Calculations on Ag2O3 (silver(III) oxide) (Fdd2) (carriers: electrons, per-atom: 0.05) with r2SCAN meta-GGA yield a r2SCAN superconducting Tc for n-type doping of 0.05 electrons/atom of 0.4 K, an anisotropic Tc at a doping of 0.05 electrons per atom (r2SCAN) of 0.5 K, an electron-phonon coupling strength calculated with r2SCAN for 0.05 added electrons per atom of 0.34 and an ω_log (r2SCAN, electron doping of 0.05 e/atom) of 30.2 meV. Calculations on CuSbS (Pnma) (carriers: electrons, per-atom: 0.05) with r2SCAN meta-GGA yield a r2SCAN superconducting Tc for n-type doping of 0.05 electrons/atom of 4.4 K, an anisotropic Tc at a doping of 0.05 electrons per atom (r2SCAN) of 4.7 K, an electron-phonon coupling strength calculated with r2SCAN for 0.05 added electrons per atom of 0.76 and an ω_log (r2SCAN, electron doping of 0.05 e/atom) of 10.2 meV.